Computed values

When cubic rocksalt (B1) AlN with calcium and tantalum substituting 16.7% and 8.33% of the cations, respectively (fully relaxed Al36Ca8Ta4N48 supercell, one special quasi-random structure) is calculated with LDA (remark: the same calculation in r2SCAN+rVV10 missed its lab check), the relative energy (wurtzite phase = 0) is 158.4 meV per formula unit.